O vacancy with one H inside, in amorphous GaZnO (cation ratio Ga:Zn = 1:2), H bound to a pair of Zn atoms at distances of 1.66 and 1.70 Å, q = -1, no O closer to H than the one at 2.61 Å / r2SCAN (remark: a learned potential made the glass; this method's wavenumbers just missed their lab check) / highest hydrogen mode frequency, harmonic: 1552 cm^-1 / Bader charge on H: -0.43 e
O vacancy filled by one H in amorphous In-Ga-Zn oxide, In:Ga:Zn atomic ratio 1:3:2, H bound to a pair of In atoms at distances of 1.82 and 1.99 Å, q = +1, no O closer to H than the one at 2.60 Å / r2SCAN (remark: a learned potential made the glass; this method's wavenumbers just missed their lab check) / highest hydrogen mode frequency, harmonic: 1486 cm^-1 / Bader charge on H: -0.43 e
interstitial hydrogen in amorphous indium gallium zinc oxide (In:Ga:Zn = 5:1:6), H bound to a pair of In atoms at distances of 1.87 and 2.08 Å, q = -1, no O closer to H than the one at 2.58 Å / r2SCAN (remark: a learned potential made the glass; this method's wavenumbers just missed their lab check) / highest hydrogen mode frequency, harmonic: 1429 cm^-1 / Bader charge on H: -0.47 e
O vacancy filled by one H in amorphous In-Ga-Zn oxide, In:Ga:Zn atomic ratio 3:1:2, q = -1, H–Zn = 1.67 Å, H–In = 1.81 Å, nearest O at 2.48 Å from H / r2SCAN (remark: a learned potential made the glass; this method's wavenumbers just missed their lab check) / highest hydrogen mode frequency, harmonic: 1778 cm^-1 / Bader charge on H: -0.46 e
H interstitial in low-density amorphous InGaZnO4 (4.75 g/cm³), q = -1, H–Ga = 1.61 Å, H–In = 2.21 Å, nearest O at 2.68 Å from H / r2SCAN (remark: a learned potential made the glass; this method's wavenumbers just missed their lab check) / highest hydrogen mode frequency, harmonic: 1720 cm^-1 / Bader charge on H: -0.44 e
O vacancy with one H inside, in amorphous InZnO (cation ratio In:Zn = 1:2), charge +1, with H bonded to Zn at 1.76 Å, In at 1.92 Å, Zn at 1.94 Å, and 2.58 Å from the nearest O / r2SCAN (remark: a learned potential made the glass; this method's wavenumbers just missed their lab check) / highest hydrogen mode frequency, harmonic: 1296 cm^-1 / Bader charge on H: -0.44 e
O vacancy with one H inside, in amorphous InZnO (cation ratio In:Zn = 1:1), charge -1, with H bonded to Zn at 1.60 Å, In at 2.02 Å, Zn at 2.09 Å, and 2.44 Å from the nearest O / r2SCAN (remark: a learned potential made the glass; this method's wavenumbers just missed their lab check) / highest hydrogen mode frequency, harmonic: 1724 cm^-1 / Bader charge on H: -0.47 e
O vacancy with one H inside, in amorphous InZnO (cation ratio In:Zn = 5:1), q = +1, H–Zn = 1.62 Å, H–In = 1.90 Å, nearest O at 2.72 Å from H / r2SCAN (remark: a learned potential made the glass; this method's wavenumbers just missed their lab check) / highest hydrogen mode frequency, harmonic: 1675 cm^-1 / Bader charge on H: -0.42 e